C49 HfSi2, (100) face, film 3.7 angstroms in thickness
functional: DFT-r2SCAN
density of states within about 0.2 eV of the Fermi energy: 0.619 states/eV per atom

pyrite-type OsSe2, (001) face, film 8.9 angstroms in thickness
functional: PW91
electron affinity (EA): 4.52 eV

In2PSb in R3m, As substituting for P, 1 in 7
functional: DFT-PBEsol
density of states within about 0.4 eV of the Fermi energy: 0.079 states/eV per atom

4H-BaMnO3, neutral Ba vacancy (site 2 of 2), 40-atom cell, chemical potentials of the pure elements
functional: BLYP
remark: not the ground state; doubtful: it includes the strain energy of another functional's geometry
defect formation energy: 7.72 eV

Te, film, in (10-11) orientation,, thickness: approx. 15 Å
functional: DFT-PBEsol
electron work function: 5.17 eV

calcium cadmium arsenide (CaCd2As2) in P-3m1, neutral Cd self-interstitial, 30-atom cell, chemical potentials of the pure elements
functional: PET-OMat-S (machine-learned potential)
defect formation energy: 2.13 eV

zinc-blende InN, (110) face, film 10.6 angstroms in thickness
functional: DFT-HSE06
IP: 5.86 eV

aluminum nitride (AlN)
functional: HSE06@PBE
theoretical Eg^dir: 5.539 eV
experimental value: band gap = 6.2 eV (adamantine, 300 K)

AlIn4N2Sb3 in Cm, Ge atom occupying a Sb lattice site (next to 4 In), 1 out of 9
functional: DFT-PBE
length of lattice vector a: 7.084 Å
b lattice parameter: 4.089 Å
length of lattice vector c: 17.94 Å
average bond length at the dopant site (4 nearest neighbors): 2.660 Å
relative change in volume per atom: -1.891 %

Cd2HgS2Se in Cm, (010) face, film 6.2 angstroms in thickness
functional: DFT-r2SCAN
electron affinity (EA): 4.21 eV

tungsten ruthenium oxide (WRuO4) in Cmmm, (100) face, film 6.8 angstroms in thickness
functional: DFT-r2SCAN
electron work function: 5.81 eV

Ge2HfN8Si2Sn in P1, neutral Si vacancy (site 2 of 2), 28-atom host supercell
functional: DFT-r2SCAN
total magnetic moment per cell: 4.001 Bohr magnetons

AgAl in P3m1, Zn substituting for Al (site 3 of 4), 6.25% Zn
functional: DFT-PBEsol
length of lattice vector a: 2.889 Å
length of lattice vector c: 18.06 Å
average bond length at the dopant site (12 nearest neighbors): 2.856 Å
relative change in volume per atom: -0.199 %

orthorhombic NiGe in Pnma, (100) surface, 10.8 Å film
functional: DFT-PBE
mean nearest-neighbour (NN) spacing: 2.371 Å
film thickness t from the outermost nuclear positions: 10.07 Å
minimum interatomic distance: 2.331 Å

clinoenstatite-type GeMgO3
functional: DFT-PBE
formation energy: -2.15 eV atom⁻¹
experimental value: GeMgO3 (phase not stated): formation enthalpy = -1208.3 kJ/mol (298 K)

coccinite (HgI2), 2D slab, 2L
functional: r²SCAN+D3(BJ)
electron effective mass: 0.31 m_e

FeB-type TiSi in Pnma, (100) surface, 16.3 Å film
functional: PET-OMAD-S (machine-learned potential)
surface energy σ: 2.49 J m-2

hexagonal Na3Sb, (0001) face, film 19.1 angstroms in thickness
functional: PBE+D3
electron affinity (EA): 1.73 eV
experimental value: Na3Sb (P63/mmc): electron affinity = 2.1 eV

wurtzite CdSe, (10-10) face, film 11.2 angstroms in thickness
functional: PET-OMAD-S (machine-learned potential)
surface energy σ: 0.30 J m-2

AsBi2SbSe3Te3 in Pm
functional: HSEsol
theoretical bandgap: 0.27 eV

Cd2STe2Zn in Imm2, (010) face, film 6.5 angstroms in thickness
functional: MACE-MPA-0 (machine-learned potential)
surface energy σ: 0.23 J m-2

diamond-cubic Ge in Fd-3m, neutral O interstitial, 32-atom cell
functional: DFT-PBEsol
largest atomic shift in the host crystal: 0.431 Å

GePt2Si in Pmma, (100) face, film 7.5 angstroms in thickness
functional: DFT-PBE
surface energy σ: 0.62 J m-2

w-BN in P63mc
functional: DFT-PBE
length of lattice vector a: 2.554 Å
length of lattice vector c: 4.222 Å
mass density: 3.457 g/cm3
mean nearest-neighbour (NN) spacing: 1.567 Å
minimum interatomic distance: 1.567 Å
experimental value: a = 2.55, c = 4.215 Å (wurtzite (B4), X-ray powder diffraction), density = 3.48 g/cm³ (wurtzite, 300 K)

scandium aluminum nitride (Sc2AlN3) in P-3m1, (10-10) face, film 10.8 angstroms in thickness
functional: DFT-PBEsol
theoretical bandgap: 0.95 eV

rutile O2W, (001) face, film 9.3 angstroms in thickness
functional: DFT-PBEsol
electron work function: 3.39 eV
experimental value: O2W (P21/c): work function = 4.95 eV

Li-Mg compound Li7Mg in P-6m2, Ag atom occupying a Mg lattice site, 1 out of 6
functional: DFT-PBE
density of states within about 0.4 eV of the Fermi energy: 0.447 states/eV per atom

AlAs2B in R3m, (11-20) face, film 9.3 angstroms in thickness
functional: DFT-PBE
mean nearest-neighbour (NN) spacing: 2.168 Å
film thickness t from the outermost nuclear positions: 8.373 Å
minimum interatomic distance: 2.063 Å

cadmium oxide (CdO) in P42/mnm, neutral O self-interstitial, 32-site supercell, μ_O at the O-rich limit
functional: DFT-PBEsol
defect formation energy: 0.96 eV

S3SeSn2 in Cm, 2D slab, 2L
functional: MS2
remark: doubtful
IP: 6.35 eV

zirconium titanium silicide (ZrTiSi2) in Pmc21
functional: DFT-r2SCAN
formation energy: -0.85 eV atom⁻¹

In3Al2PAs4 in Cm, Sn substituting for As (site 1 of 4), 1 in 12
functional: DFT-HSE06
theoretical largest energy gap near the Fermi level: 0.944 eV
theoretical E_LUMO − E_HOMO: 0.000 eV